Relaxed structures from a DFT study of the reaction O-H* + Ti(OtBu)4 → O-Ti(OtBu)3* + tBuOH (first ligand exchange) on hydroxylated anatase TiO2(001), with 4.7 terminal OH per nm²

They can include metastable forms and reference structures, such as a clean host or a free molecule. Learned potentials proposed many of the starting structures, and made any amorphous part.

A slab (C16H48O82Ti37), relaxed in r2SCAN+rVV10 with the first 63 atoms held:
183
Lattice="11.3252 0 0 0 11.3252 0 0 0 32.5" pbc="T T F"
H 8.209 0.358 6
H 1.219 0.565 6.51
H 5.074 3.08 6.616
O 7.602 0.597 6.709
H 11.316 2.146 6.725
O 0.296 0.587 6.818
O 3.492 0.589 6.821
H 3.692 1.567 6.768
H 7.426 2.144 6.76
O 11.254 3.138 6.787
O 4.137 3.077 6.883
O 7.269 3.125 6.881
O 0.017 5.879 7.621
O 3.733 5.895 7.627
O 7.56 5.909 7.598
O 11.28 9.149 7.622
O 3.805 9.166 7.598
O 7.571 9.197 7.658
Ti 11.31 4.165 8.206
Ti 3.755 10.856 8.22
Ti 7.536 10.867 8.233
Ti 3.772 4.221 8.28
Ti 7.527 4.213 8.252
Ti 11.322 10.812 8.269
Ti -0.001 7.499 8.414
Ti 3.772 7.538 8.405
Ti 7.549 7.511 8.417
O 5.666 11.151 8.643
O 1.909 3.917 8.657
O 9.411 4.004 8.693
O 9.453 11.131 8.65
O 5.644 4.198 8.778
O 5.663 7.532 8.775
O 9.434 7.519 8.785
O 1.884 7.566 8.78
O 1.871 10.9 8.752
O 3.765 3.738 10.233
O 7.541 3.722 10.218
O 11.323 3.737 10.187
O 7.551 11.246 10.197
O 11.315 11.25 10.237
O 3.781 11.277 10.204
O 3.774 7.502 10.328
O 7.546 7.479 10.333
O 11.324 7.494 10.337
Ti 1.874 3.714 10.639
Ti 9.431 3.734 10.633
Ti 5.655 11.305 10.639
Ti 9.438 11.298 10.65
Ti 5.659 3.75 10.664
Ti 1.887 7.501 10.727
Ti 5.658 7.518 10.728
Ti 9.437 7.509 10.728
Ti 1.89 11.271 10.658
O 1.876 1.839 11.058
O 5.665 1.846 11.06
O 9.434 1.844 11.06
O 1.883 5.615 11.093
O 5.657 5.631 11.125
O 9.435 5.617 11.103
O 1.894 9.389 11.119
O 5.66 9.404 11.093
O 9.427 9.398 11.096
O 1.888 11.295 12.649
O 5.664 11.285 12.594
O 9.425 11.297 12.632
O 1.871 3.725 12.673
O 5.668 3.729 12.692
O 9.429 3.729 12.679
O 1.883 7.509 12.688
O 5.65 7.52 12.7
O 9.445 7.512 12.69
Ti 1.885 9.411 13.038
Ti 5.665 9.41 13.027
Ti 9.431 9.415 13.027
Ti 5.664 1.828 13.067
Ti 1.878 1.854 13.104
Ti 9.429 1.862 13.096
Ti 1.878 5.601 13.115
Ti 5.666 5.589 13.13
Ti 9.43 5.597 13.125
O 7.548 9.419 13.424
O 3.773 9.457 13.428
O 11.323 9.451 13.425
O 7.545 1.842 13.503
O 11.312 1.834 13.548
O 3.774 1.863 13.512
O 3.772 5.625 13.55
O 11.322 5.61 13.547
O 7.542 5.641 13.575
O 5.669 1.345 14.941
O 1.883 9.384 14.996
O 5.665 9.446 14.979
O 9.435 9.403 14.975
O 1.901 1.623 15.055
O 9.394 1.637 15.065
O 5.641 5.75 15.121
O 9.447 5.812 15.082
O 1.885 5.893 15.062
Ti 3.778 9.44 15.338
Ti 11.318 9.434 15.338
Ti 7.548 9.394 15.351
Ti 3.791 1.411 15.463
Ti 7.53 1.362 15.466
Ti 11.313 1.437 15.517
Ti 3.781 6.069 15.516
Ti 11.314 6.068 15.532
Ti 7.552 6.042 15.577
O 3.821 7.753 16.067
O 7.536 7.758 16.136
O 11.296 7.755 16.095
O 11.317 11.054 16.147
O 7.588 11.027 16.158
O 3.744 11.051 16.157
O 7.124 2.528 16.824
O 4.123 2.585 16.759
O 11.298 2.504 16.902
H 3.858 3.537 16.933
H 6.162 2.584 16.994
H 0 3.497 17.03
O 0.088 5.066 17.048
O 7.607 5.069 17.046
H 7.54 4.079 17.069
O 3.598 5.065 17.069
H 1.808 7.59 17.586
H 2.887 5.274 17.698
H 1.973 0.944 17.917
H 0.518 5.32 17.911
H 10.72 7.245 18.475
C 2.109 7.836 18.602
H 3.161 7.575 18.733
H 2.006 8.918 18.723
C 2.423 0.758 18.891
H 11.01 1.048 18.915
H 3.409 1.222 18.912
H 2.544 11.006 19.014
H 4.735 3.349 19.161
O 1.366 5.68 19.33
H 4.82 5.868 19.365
C 11.101 7.493 19.465
C 1.242 7.108 19.613
H 10.982 8.569 19.613
O 1.464 2.743 19.806
C 0.125 0.754 19.867
H 0.16 10.988 19.915
C 1.534 1.318 19.986
H 6.313 3.289 19.956
C 5.234 3.285 20.129
H 6.355 5.785 20.229
H 10.496 6.979 20.213
H 9.742 4.942 20.406
C 5.27 5.77 20.355
H 10.043 3.204 20.512
H 4.964 2.338 20.598
Ti 1.722 4.321 20.585
H 10.815 1.107 20.681
C 4.834 4.463 21.009
H 4.981 6.625 20.969
C 1.728 7.414 21.026
C 9.688 4.074 21.066
O 3.413 4.478 21.157
H 2.77 7.12 21.151
H 1.653 8.489 21.205
H 8.64 3.91 21.325
C 2.12 1.036 21.366
H 3.13 1.442 21.444
H 2.166 11.285 21.544
H 1.125 6.902 21.776
O 0.569 4.476 21.965
H 1.505 1.489 22.146
C 10.523 4.292 22.326
C 5.423 4.329 22.408
H 6.514 4.315 22.363
H 10.145 6.422 22.413
H 10.743 2.177 22.719
H 5.081 3.403 22.874
H 5.11 5.167 23.032
C 10.074 5.549 23.063
C 10.437 3.08 23.247
H 9.037 5.45 23.391
H 9.413 2.94 23.598
H 10.703 5.717 23.939
H 11.088 3.217 24.111

A slab (C16H48O82Ti37), relaxed in r2SCAN+rVV10 with the first 63 atoms held:
183
Lattice="11.3252 0 0 0 11.3252 0 0 0 32.5" pbc="T T F"
H 8.209 0.358 6
H 1.219 0.565 6.51
H 5.074 3.08 6.616
O 7.602 0.597 6.709
H 11.316 2.146 6.725
O 0.296 0.587 6.818
O 3.492 0.589 6.821
H 3.692 1.567 6.768
H 7.426 2.144 6.76
O 11.254 3.138 6.788
O 4.137 3.077 6.883
O 7.269 3.125 6.881
O 0.017 5.879 7.621
O 3.733 5.895 7.627
O 7.56 5.909 7.598
O 11.28 9.149 7.622
O 3.805 9.166 7.598
O 7.571 9.197 7.658
Ti 11.31 4.165 8.206
Ti 3.755 10.856 8.22
Ti 7.536 10.867 8.233
Ti 3.772 4.221 8.28
Ti 7.527 4.213 8.252
Ti 11.322 10.812 8.269
Ti -0.001 7.499 8.414
Ti 3.772 7.538 8.405
Ti 7.549 7.511 8.417
O 9.453 11.131 8.65
O 5.666 11.151 8.643
O 1.91 3.917 8.657
O 9.411 4.004 8.693
O 5.644 4.198 8.778
O 5.663 7.532 8.775
O 9.434 7.519 8.785
O 1.884 7.566 8.78
O 1.871 10.9 8.752
O 3.765 3.738 10.233
O 7.541 3.722 10.218
O 11.323 3.737 10.187
O 7.551 11.246 10.197
O 11.315 11.25 10.237
O 3.781 11.277 10.204
O 3.774 7.502 10.328
O 7.546 7.479 10.333
O 11.324 7.494 10.337
Ti 1.874 3.714 10.639
Ti 9.431 3.734 10.633
Ti 5.655 11.305 10.639
Ti 9.438 11.298 10.65
Ti 5.659 3.75 10.664
Ti 1.887 7.501 10.727
Ti 5.658 7.518 10.728
Ti 9.437 7.51 10.728
Ti 1.89 11.271 10.658
O 1.876 1.839 11.058
O 5.665 1.846 11.06
O 9.434 1.844 11.06
O 1.883 5.615 11.093
O 5.657 5.632 11.125
O 9.435 5.617 11.103
O 1.894 9.389 11.119
O 5.66 9.404 11.093
O 9.427 9.398 11.096
O 5.671 11.294 12.625
O 9.44 11.287 12.632
O 1.888 3.725 12.671
O 5.664 3.726 12.693
O 9.416 3.725 12.68
O 1.898 7.511 12.661
O 5.65 7.519 12.695
O 9.425 7.503 12.689
O 1.87 11.289 12.657
Ti 1.889 9.413 13.036
Ti 5.656 9.418 13.029
Ti 9.43 9.408 13.028
Ti 5.668 1.843 13.11
Ti 1.886 1.86 13.107
Ti 9.437 1.851 13.099
Ti 1.885 5.613 13.085
Ti 5.654 5.595 13.119
Ti 9.425 5.588 13.122
O 3.773 9.424 13.433
O 7.547 9.389 13.427
O 11.321 9.354 13.424
O 3.773 1.822 13.541
O 7.553 1.828 13.537
O 11.318 1.845 13.528
O 3.77 5.606 13.53
O 11.32 5.589 13.536
O 7.534 5.623 13.576
O 9.438 1.594 15.049
O 1.892 6.102 14.967
O 1.885 9.375 14.991
O 9.433 9.432 14.982
O 5.664 9.453 14.982
O 5.676 1.578 15.05
O 1.871 1.686 15.065
O 5.618 5.829 15.102
O 9.446 5.833 15.081
Ti -0.001 9.36 15.333
Ti 7.547 9.386 15.345
Ti 3.774 9.427 15.357
Ti 0 1.417 15.516
Ti 3.772 1.424 15.527
Ti 7.556 1.388 15.526
Ti 7.536 6.046 15.541
Ti 0.009 6.057 15.486
Ti 3.754 6.118 15.482
O 3.817 7.789 16.15
O 7.541 7.763 16.141
O 7.558 11.047 16.144
O 0.033 11.06 16.056
O 11.281 7.756 16.163
O 3.739 11.052 16.162
O 0.336 4.902 16.796
O 3.822 2.463 16.945
O 3.353 4.986 16.879
O 7.597 2.445 17.005
H 3.721 3.456 16.987
H 0.112 3.94 16.981
H 7.57 4.002 17.016
H 2.389 4.944 17.047
O 7.528 5.001 16.953
O 11.242 2.396 17.063
H 9.743 11.074 17.743
H 10.958 2.071 17.949
H 5.692 0.914 17.977
H 7.565 2.164 17.957
H 9.342 6.098 18.134
H 1.009 0.194 18.235
H 9.998 9.574 18.639
C 9.73 10.629 18.735
H 5.455 3.321 18.842
H 10.922 6.171 18.928
C 5.665 0.546 19
C 9.857 6.366 19.055
H 8.712 10.697 19.125
H 6.294 10.982 19.072
H 4.632 0.266 19.215
H 9.709 7.432 19.239
C 0.832 11.156 19.246
H 1.096 10.097 19.276
H 7.276 5.543 19.47
O 10.422 1.44 19.594
C 10.703 0.022 19.663
O 7.509 1.933 19.655
C 5.324 2.895 19.837
H 1.489 0.374 19.93
O 9.484 4.172 19.929
C 6.134 1.614 19.979
H 4.26 2.693 19.975
C 9.297 5.564 20.219
Ti 9.113 2.483 20.367
C 7.804 5.817 20.385
H 5.645 3.628 20.58
H 7.616 6.873 20.591
C 10.51 10.859 21.093
H 7.41 5.229 21.218
H 10.753 9.796 21.157
C 6.075 1.083 21.403
H 11.117 5.644 21.381
H 9.475 10.993 21.413
H 6.697 0.191 21.504
C 10.058 5.884 21.499
H 5.047 0.819 21.657
H 9.966 6.946 21.738
H 11.161 0.081 21.778
H 6.427 1.835 22.109
O 9.052 2.304 22.136
H 9.661 5.308 22.335
H 11.318 1.983 23.444
H 10.868 3.694 23.473
C 9.19 2.33 23.552
H 9.567 0.203 23.711
H 8.413 4.347 23.704
H 7.855 0.648 23.801
C 10.631 2.71 23.878
H 7.185 3.082 23.861
C 8.864 0.941 24.094
C 8.211 3.357 24.112
H 10.784 2.731 24.959
H 8.922 0.942 25.184
H 8.296 3.408 25.199
